First-principles data

polar orthorhombic (Pca21) HfO2 with uncompensated vacancies on 1.56% of the O sites, (001) film at 0% biaxial strain, Hf32O63 cell, uniform polarization reversal with oxygen crossing the cation planes, through Pbcm by DFT (PBEsol) (remark: the same calculation in r2SCAN+rVV10 missed its lab check; real films switch at far lower fields) → intrinsic switching field from the maximum slope of the energy path, forward 18.2 MV/cm, E_c,int from the path's maximum slope, backward direction 18.2 MV/cm
Sr/Ta co-substituted Pca2₁ Hf0.5Zr0.5O2 (Sr on 3.12% of cation sites, Ta on 6.25% of cation sites), σ = 0, Zr15Hf14Ta2SrO64 SQS (one configuration), homogeneous P reversal through P4_2/nmc by r2SCAN+rVV10 (remark: this method missed its lab check; real films switch at far lower fields) → intrinsic switching field from the maximum slope of the energy path, forward 12.6 MV/cm, E_c,int from the path's maximum slope, backward direction 12.8 MV/cm
polar orthorhombic (Pca21) HfO2 with Sr on 3.12% of the cation sites, compensating vacancies on 1.56% of the O sites and uncompensated vacancies on 3.12% of the O sites, stress-free, one quasi-random Hf31SrO61 cell, uniform polarization reversal with the polar and spacer layers swapping roles by r2SCAN+rVV10 (remark: this method missed its lab check; real films switch at far lower fields) → intrinsic switching field from the maximum slope of the energy path, forward 15.6 MV/cm, E_c,int from the path's maximum slope, backward direction 11.3 MV/cm
polar orthorhombic (Pca21) HfO2 with Sc on 6.25% of the cation sites and H on 3.12% of the anion sites, no applied stress, Hf30Sc2O62H2 quasirandom supercell (one configuration), homogeneous reversal via polar-spacer layer interchange by DFT-LDA (remark: the same calculation in r2SCAN+rVV10 missed its lab check; another path to the same state is lower; real films switch at far lower fields) → intrinsic switching field from the maximum slope of the energy path, forward 23.6 MV/cm, E_c,int from the path's maximum slope, backward direction 20.7 MV/cm
Mg-Sn co-doped wurtzite AlN with 8.33% Mg and 8.33% Sn on the cation sites, zero stress, one Al40Mg4Sn4N48 SQS supercell, coherent switching path through the planar layered-hexagonal structure by r2SCAN meta-GGA (remark: the same calculation in r2SCAN+rVV10 missed its lab check; real films switch at far lower fields) → intrinsic switching field from the maximum slope of the energy path, forward 28.7 MV/cm, E_c,int from the path's maximum slope, backward direction 27.9 MV/cm
polar Pca2₁ phase of Hf0.5Zr0.5O2 with 3.12 cat.% Sr and compensating vacancies on 1.56% of O sites, (001) film with ε_xx = ε_yy = +1% in the film plane, one Zr16Hf15SrO63 SQS supercell, homogeneous reversal, former spacer layers carrying the polarization afterwards and former polar layers acting as spacers by r2SCAN+rVV10 (remark: this method missed its lab check; real films switch at far lower fields) → intrinsic switching field from the maximum slope of the energy path, forward 21.1 MV/cm, E_c,int from the path's maximum slope, backward direction 11.7 MV/cm
wurtzite AlN with Be on 16.7% of the cation sites and Sn on 16.7% of the cation sites, stress-free, one quasi-random Al32Be8Sn8N48 cell, uniform polarization reversal through the layered hexagonal structure by DFT (PBEsol) (remark: the same calculation in r2SCAN+rVV10 missed its lab check; real films switch at far lower fields) → intrinsic switching field from the maximum slope of the energy path, forward 26.2 MV/cm, E_c,int from the path's maximum slope, backward direction 25.2 MV/cm
polar Pca2₁ phase of Hf0.75Zr0.25O2 with 6.25 cat.% Sc and compensating vacancies on 1.56% of O sites, no applied stress, Hf23Zr7Sc2O63 quasirandom supercell (one configuration), homogeneous reversal via polar-spacer layer interchange by r2SCAN meta-GGA (remark: the same calculation in r2SCAN+rVV10 missed its lab check; another path to the same state is lower; real films switch at far lower fields) → intrinsic switching field from the maximum slope of the energy path, forward 14.5 MV/cm, E_c,int from the path's maximum slope, backward direction 13.4 MV/cm
Sc/Mo co-substituted Pca2₁ Hf0.5Zr0.5O2 (Sc on 12.5% of cation sites, Mo on 6.25% of cation sites), σ = 0, Hf13Zr13Sc4Mo2O64 SQS (one configuration), homogeneous P reversal through P4_2/nmc by r2SCAN+rVV10 (remark: this method missed its lab check; real films switch at far lower fields) → intrinsic switching field from the maximum slope of the energy path, forward 10.5 MV/cm, E_c,int from the path's maximum slope, backward direction 8.5 MV/cm
polar Pca2₁ phase of Hf0.5Zr0.5O2 with 3.12 cat.% Be and compensating vacancies on 1.56% of O sites, (111) film with ε_xx = ε_yy = -2% in the film plane, one Zr16Hf15BeO63 SQS supercell, homogeneous reversal, former spacer layers carrying the polarization afterwards and former polar layers acting as spacers by r2SCAN+rVV10 (remark: this method missed its lab check; real films switch at far lower fields) → intrinsic switching field from the maximum slope of the energy path, forward 10.0 MV/cm, E_c,int from the path's maximum slope, backward direction 6.8 MV/cm
In-Lu co-doped wurtzite AlN with 4.17% In and 4.17% Lu on the cation sites, zero stress, one Al44In2Lu2N48 SQS supercell, coherent switching path through the planar layered-hexagonal structure by r2SCAN+rVV10 (remark: this method missed its lab check; real films switch at far lower fields) → intrinsic switching field from the maximum slope of the energy path, forward 30.9 MV/cm, E_c,int from the path's maximum slope, backward direction 30.5 MV/cm
polar Pca2₁ phase of ZrO2 with 6.25 cat.% Ga and compensating vacancies on 1.56% of O sites, ε = 0% (biaxial), (111) film, Zr30Ga2O63 SQS supercell, uniform P reversal, oxygen moving across the cation planes via a Pbcm structure by DFT (PBEsol) (remark: the same calculation in r2SCAN+rVV10 missed its lab check; real films switch at far lower fields) → intrinsic switching field from the maximum slope of the energy path, forward 14.8 MV/cm, E_c,int from the path's maximum slope, backward direction 13.8 MV/cm
polar orthorhombic (Pca21) ZrO2, (101) film at +3% biaxial strain, uniform polarization reversal through the tetragonal structure by r2SCAN+rVV10 (remark: this method missed its lab check; the tetragonal structure is distorted; real films switch at far lower fields) → intrinsic switching field from the maximum slope of the energy path, forward 3.3 MV/cm, E_c,int from the path's maximum slope, backward direction 3.2 MV/cm
Be-Ge co-doped wurtzite AlN with 25% Be and 25% Ge on the cation sites, zero stress, one Al24Be12Ge12N48 SQS supercell, coherent switching path through the planar layered-hexagonal structure by DFT-LDA (remark: the same calculation in r2SCAN+rVV10 missed its lab check; real films switch at far lower fields) → intrinsic switching field from the maximum slope of the energy path, forward 35.6 MV/cm, E_c,int from the path's maximum slope, backward direction 34.7 MV/cm
In-La co-doped wurtzite AlN with 16.7% In and 16.7% La on the cation sites, zero stress, one Al32In8La8N48 SQS supercell, coherent switching path through the planar layered-hexagonal structure by r2SCAN+rVV10 (remark: this method missed its lab check; real films switch at far lower fields) → intrinsic switching field from the maximum slope of the energy path, forward 33.2 MV/cm, E_c,int from the path's maximum slope, backward direction 37.7 MV/cm
polar Pca2₁ phase of Hf0.5Zr0.5O2 with 6.25 cat.% Tb and compensating vacancies on 1.56% of O sites, σ = 0, Hf15Zr15Tb2O63 SQS (one configuration), homogeneous P reversal through P4_2/nmc by r2SCAN meta-GGA (remark: the same calculation in r2SCAN+rVV10 missed its lab check; real films switch at far lower fields) → intrinsic switching field from the maximum slope of the energy path, forward 11.5 MV/cm, E_c,int from the path's maximum slope, backward direction 8.0 MV/cm
polar orthorhombic (Pca21) ZrO2 with Si on 3.12% of the cation sites and Ce on 3.12% of the cation sites, stress-free, one quasi-random Zr30SiCeO64 cell, uniform polarization reversal with oxygen crossing the cation planes, through Pbcm by r2SCAN meta-GGA (remark: the same calculation in r2SCAN+rVV10 missed its lab check; real films switch at far lower fields) → intrinsic switching field from the maximum slope of the energy path, forward 16.2 MV/cm, E_c,int from the path's maximum slope, backward direction 16.6 MV/cm
polar Pca2₁ phase of Hf0.25Zr0.75O2 with 6.25 cat.% Y and compensating vacancies on 1.56% of O sites, σ = 0, Zr23Hf7Y2O63 SQS (one configuration), homogeneous P reversal through P4_2/nmc by DFT (PBEsol) (remark: the same calculation in r2SCAN+rVV10 missed its lab check; real films switch at far lower fields) → intrinsic switching field from the maximum slope of the energy path, forward 8.6 MV/cm, E_c,int from the path's maximum slope, backward direction 6.9 MV/cm
In-Y co-doped wurtzite AlN with 4.17% In and 4.17% Y on the cation sites, zero stress, one Al44In2Y2N48 SQS supercell, coherent switching path through the planar layered-hexagonal structure by r2SCAN meta-GGA (remark: the same calculation in r2SCAN+rVV10 missed its lab check; real films switch at far lower fields) → intrinsic switching field from the maximum slope of the energy path, forward 32.0 MV/cm, E_c,int from the path's maximum slope, backward direction 31.0 MV/cm
polar Pca2₁ phase of HfO2 with 6.25 cat.% Sc and compensating vacancies on 1.56% of O sites, ε = -3% (biaxial), (111) film, Hf30Sc2O63 SQS supercell, uniform P reversal, oxygen moving across the cation planes via a Pbcm structure by DFT-LDA (remark: the same calculation in r2SCAN+rVV10 missed its lab check; real films switch at far lower fields) → intrinsic switching field from the maximum slope of the energy path, forward 18.3 MV/cm, E_c,int from the path's maximum slope, backward direction 19.6 MV/cm
Mg-Hf co-doped wurtzite AlN with 16.7% Mg and 16.7% Hf on the cation sites, (0001) film, +2% biaxial strain, Al32Mg8Hf8N48 SQS cell, homogeneous polarization switching via the h-BN-like structure by r2SCAN meta-GGA (remark: the same calculation in r2SCAN+rVV10 missed its lab check; real films switch at far lower fields) → intrinsic switching field from the maximum slope of the energy path, forward 16.2 MV/cm, E_c,int from the path's maximum slope, backward direction 15.6 MV/cm
wurtzite AlN with Mg on 12.5% of the cation sites and Zr on 12.5% of the cation sites, with the dopants confined to every second basal plane, stress-free, Al36Mg6Zr6N48 cell, uniform polarization reversal through the layered hexagonal structure by r2SCAN+rVV10 (remark: this method missed its lab check; real films switch at far lower fields) → intrinsic switching field from the maximum slope of the energy path, forward 22.9 MV/cm, E_c,int from the path's maximum slope, backward direction 22.9 MV/cm
polar orthorhombic (Pca21) HfO2 with Sc on 3.12% of the cation sites and H on 1.56% of the anion sites, σ = 0, Hf31ScO63H SQS (one configuration), homogeneous P reversal through P4_2/nmc by r2SCAN+rVV10 (remark: this method missed its lab check; real films switch at far lower fields) → intrinsic switching field from the maximum slope of the energy path, forward 19.0 MV/cm, E_c,int from the path's maximum slope, backward direction 18.4 MV/cm
Ga/P co-substituted Pca2₁ Hf0.5Zr0.5O2 (Ga on 3.12% of cation sites, P on 3.12% of cation sites), σ = 0, Hf15Zr15GaPO64 SQS (one configuration), homogeneous P reversal through P4_2/nmc by r2SCAN meta-GGA (remark: the same calculation in r2SCAN+rVV10 missed its lab check; the tetragonal structure is distorted; real films switch at far lower fields) → intrinsic switching field from the maximum slope of the energy path, forward 30.2 MV/cm, E_c,int from the path's maximum slope, backward direction 49.8 MV/cm
wurtzite GaN with Ca on 16.7% of the cation sites and Si on 16.7% of the cation sites, (0001) film at 0% biaxial strain, one quasi-random Ga32Ca8Si8N48 cell, uniform polarization reversal through the layered hexagonal structure by r2SCAN+rVV10 (remark: this method missed its lab check; real films switch at far lower fields) → intrinsic switching field from the maximum slope of the energy path, forward 44.1 MV/cm, E_c,int from the path's maximum slope, backward direction 47.1 MV/cm
yttrium-doped wurtzite Al0.67Sc0.33N (16.7% of cation sites), (0001) film, +1% biaxial strain, Al24Sc16Y8N48 SQS cell, homogeneous polarization switching via the h-BN-like structure by r2SCAN+rVV10 (remark: this method missed its lab check; real films switch at far lower fields) → intrinsic switching field from the maximum slope of the energy path, forward 14.8 MV/cm, E_c,int from the path's maximum slope, backward direction 15.2 MV/cm
Al/Mo co-substituted Pca2₁ HfO2 (Al on 12.5% of cation sites, Mo on 6.25% of cation sites), zero stress, single Hf26Al4Mo2O64 SQS, homogeneous polarization switching via Pbcm, O ions crossing the cation planes by r2SCAN+rVV10 (remark: this method missed its lab check; real films switch at far lower fields) → intrinsic switching field from the maximum slope of the energy path, forward 14.7 MV/cm, E_c,int from the path's maximum slope, backward direction 16.9 MV/cm
Ba/W co-substituted Pca2₁ ZrO2 (Ba on 3.12% of cation sites, W on 3.12% of cation sites), no applied stress, Zr30BaWO64 quasirandom supercell (one configuration), homogeneous reversal via polar-spacer layer interchange by r2SCAN+rVV10 (remark: this method missed its lab check; real films switch at far lower fields) → intrinsic switching field from the maximum slope of the energy path, forward 7.0 MV/cm, E_c,int from the path's maximum slope, backward direction 7.4 MV/cm
polar Pca2₁ phase of ZrO2 with 6.25 cat.% Sr and compensating vacancies on 3.12% of O sites, ε = 0% (biaxial), (001) film, Zr30Sr2O62 SQS supercell, uniform P reversal, oxygen moving across the cation planes via a Pbcm structure by r2SCAN+rVV10 (remark: this method missed its lab check; real films switch at far lower fields) → intrinsic switching field from the maximum slope of the energy path, forward 15.2 MV/cm, E_c,int from the path's maximum slope, backward direction 15.3 MV/cm
polar orthorhombic (Pca21) HfO2 with Sr on 6.25% of the cation sites and compensating vacancies on 3.12% of the O sites, (111) film at 0% biaxial strain, one quasi-random Hf30Sr2O62 cell, uniform polarization reversal with the polar and spacer layers swapping roles by DFT (PBEsol) (remark: the same calculation in r2SCAN+rVV10 missed its lab check; real films switch at far lower fields) → intrinsic switching field from the maximum slope of the energy path, forward 7.3 MV/cm, E_c,int from the path's maximum slope, backward direction 3.5 MV/cm
wurtzite-structure AlN with 6.25% anion-site occupancy by oxygen and 2.08% charge-compensating metal-site vacancies, (0001) film at -2% biaxial strain, Al47N45O3 cell, uniform polarization reversal through the layered hexagonal structure by r2SCAN+rVV10 (remark: this method missed its lab check; real films switch at far lower fields) → intrinsic switching field from the maximum slope of the energy path, forward 46.6 MV/cm, E_c,int from the path's maximum slope, backward direction 46.6 MV/cm
wurtzite ZnO doped with Al (4.17% of cation sites), charge-compensated by cation vacancies (2.08% of cation sites), zero stress, one Zn45Al2O48 SQS supercell, coherent switching path through the planar layered-hexagonal structure by DFT (PBEsol) (remark: the same calculation in r2SCAN+rVV10 missed its lab check; real films switch at far lower fields) → intrinsic switching field from the maximum slope of the energy path, forward 16.6 MV/cm, E_c,int from the path's maximum slope, backward direction 18.4 MV/cm